{"compound": "Si3P4", "space_group": "P-3m1, No. 164", "method": "r2SCAN+rVV10", "calculated band gap E_g [eV]": 0.32}
{"compound": "manganese vanadium oxide Mn2VO5", "space_group": "C2/c, No. 15", "method": "r2SCAN+U", "maximum on-site magnetic moment [Bohr magnetons]": 4.11, "spontaneous magnetization [T]": 0.00, "magnetic energy difference ΔE = E_other − E_FM (lowest-energy other order) [meV per magnetic atom]": -12}
{"compound": "indium tin arsenide InSn2As", "space_group": "Pmmn, No. 59", "method": "r2SCAN+rVV10", "G [GPa]": 25, "Young's modulus (Y) [GPa]": 64}
{"compound": "magnesium palladium fluoride Mg2PdF6", "space_group": "P-31m, No. 162", "system": "transition: Néel", "method": "r2SCAN fit to orders, Monte Carlo", "Néel temperature T_N from a fit to the energies of magnetic orderings [K]": 19}
{"compound": "B2O3", "space_group": "Fdd2, No. 43", "measured": "B2O3 (amorphous): bulk modulus = 13 GPa (adiabatic)", "method": "r2SCAN+rVV10", "compression modulus [GPa]": 18}
{"compound": "AcCuO3", "space_group": "Pm-3m", "method": "r²SCAN", "formation energy from the elements [eV per atom]": -2.28}
{"compound": "BaMgSbBr", "space_group": "P4/nmm, No. 129", "method": "r²SCAN", "total magnetic moment per atom [μ_B/atom]": 0.00}
{"compound": "nickel gallium arsenide Ni3GaAs3", "space_group": "Pm, No. 6", "method": "r2SCAN+rVV10", "formation energy from the elements [eV per atom]": -0.30}
{"compound": "intermetallic Fe3Co4Rh", "space_group": "P4/mbm, No. 127", "method": "r²SCAN", "compression modulus [GPa]": 199}
{"compound": "intermetallic Ir2MnGa", "space_group": "R-3m, No. 166", "method": "r²SCAN", "compression modulus [GPa]": 219}
{"compound": "MnFe3O2(PO4)2", "space_group": "P-1, No. 2", "method": "r2SCAN+U", "G [GPa]": 62, "Young's modulus (Y) [GPa]": 159}
{"compound": "Rh2GeS5", "space_group": "P-1, No. 2", "method": "r2SCAN+rVV10", "formation energy from the elements [eV per atom]": -0.49}
{"compound": "lanthanum iron silicide LaFe4Si2", "space_group": "I4/mcm, No. 140", "method": "r²SCAN", "total magnetic moment per atom [μ_B/atom]": 1.36}
{"compound": "CrV2O5", "space_group": "Cc", "method": "r2SCAN+U", "total magnetic moment per atom [μ_B/atom]": 0.75}
{"compound": "Li7SbTe2", "space_group": "Imm2, No. 44", "system": "(013) face", "method": "r²SCAN", "surface energy per unit area [J m-2]": 0.32}
{"compound": "barium titanium selenide BaTi2Se5", "space_group": "Cm, No. 8", "method": "r²SCAN", "atomic volume [Å³ per atom]": 25.2}